Calculated properties

We ran HSE06 on r²SCAN geometries on As-site O in the core of the 30° As-core Shockley partial in boron arsenide (BAs) (F-43m) (Burgers vector 1/6⟨112⟩, line along ⟨110⟩, glide plane (111), core structure: glide set, with its core atoms paired along the line, one defect per 13.5 Å of line) (remark: not checked against measurements; an electronic state is unsure) and found that its most stable charge state (at the core, Fermi level at mid-gap) is -1 e, its most stable charge state (in the bulk, Fermi level at mid-gap) is 0.00 e, its transition level above the bulk valence band (+1/0, in the bulk) is 0.44 eV and its transition level above the bulk valence band (0/-1, in the bulk) is 0.98 eV.
We ran HSE06 on r²SCAN geometries on Pt interstitial at the 90° Shockley partial dislocation in silicon (Si) (Fd-3m) (Burgers vector 1/6⟨112⟩, line along ⟨110⟩, glide plane (111), core structure: glide set, with the single-period reconstruction, one defect per 15.4 Å of line) (remark: not checked against measurements) and found that its most stable charge state (at the core, Fermi level at mid-gap) is 0.00 e, its most stable charge state (in the bulk, Fermi level at mid-gap) is 0.00 e, its transition level above the bulk valence band (+1/0, at the core) is 0.16 eV and its transition level above the bulk valence band (0/-2, at the core) is 0.91 eV.
When an extra K atom in amorphous TeO2 (Fermi level at mid-gap) is calculated with HSE06 on r²SCAN geometries (remark: not checked against measurements; a learned potential made the glass), the most stable charge state is 1 e.
We ran DD-PBE0 on r²SCAN geometries on an Mo atom dissolved interstitially in amorphous MgAl2O4 (midgap Fermi level) (remark: not checked against measurements; a learned potential made the glass; a higher charge may be more stable) and found that its most stable charge state is 3 e.
When nickel interstitial in amorphous hydrogenated silicon, 10 at.% hydrogen (midgap Fermi level) is calculated with r²SCAN (remark: not checked against measurements; a learned potential made the glass), the most stable charge state is 0.00 e.
We ran PBEsol on r²SCAN geometries on an interstitial Sn in PSG, P/Si = 0.125 (midgap Fermi level) (remark: not checked against measurements; the glass is a bond-switching model; no lower charge was tried) and found that its most stable charge state is 0.00 e.
When an Co atom dissolved interstitially in amorphous ZrO2 (midgap Fermi level) is calculated with r²SCAN (remark: not checked against measurements; a learned potential made the glass), the most stable charge state is 2 e.
When Sc replacing Ga at a mixed edge–screw threading dislocation with an a+c Burgers vector in gallium nitride (GaN) (P6_3mc) (b = 1/3⟨11-23⟩, line direction [0001], slip plane (1-100), lowest-energy core found, one defect every 10.4 Å along the line) is calculated with HSE06 on r²SCAN geometries (remark: not checked against measurements), the most stable charge state (at the core, Fermi level at mid-gap) is 0.00 e and the most stable charge state (in the bulk, Fermi level at mid-gap) is 0.00 e.